Computed values

Crystal & Space group & Case & Functional & Result \\
\hline
AlLa$_3$S & #221 & lattice parameters set to La$_3$ScS values & DFT (PBEsol) & electronic density of states near the Fermi level (within about 0.2 eV) 0.650 states/eV per atom \\
Ga3AlN2As2 & P3m1 & - & optB88-vdW & electronic density of states near the Fermi level (within about 0.2 eV) 0.131 states/eV per atom \\
GeSiTi & #65 & - & MS0 & electronic density of states near the Fermi level (within about 0.2 eV) 0.746 states/eV per atom \\
MgBeSbH & P3m1 & - & DFT (r2SCAN) & electronic density of states near the Fermi level (within about 0.2 eV) 0.107 states/eV per atom \\
Se$_3$Sn$_2$ & #166 & - & r2SCAN+rVV10 & electronic density of states near the Fermi level (within about 0.2 eV) 0.317 states/eV per atom \\
Y2ZrAs3 & I4/mmm & - & hybrid DFT (HSE06) & electronic density of states near the Fermi level (within about 0.2 eV) 0.245 states/eV per atom; G$_H$ 64.51 GPa; aggregate Young's modulus Y (VRH) 158.0 GPa; C$_{11}$ 175.3 GPa; C$_{12}$ 84.49 GPa; C$_{13}$ 27.12 GPa \\
Ag4SnSb & P4/mmm & +0.5% biaxial strain in the (110) plane & DFT (LDA) & electronic density of states near the Fermi level (within about 0.2 eV) 0.317 states/eV per atom; E$_{strained}$ − E$_{unstrained}$ 0.516 meV atom⁻¹; average in-plane normal stress (+ tensile, − compressive) 0.803 GPa \\
gamma-CMo & #187 & - & WC & electronic density of states near the Fermi level (within about 0.2 eV) 0.213 states/eV per atom; average Fermi velocity 5.665 10⁵ m/s \\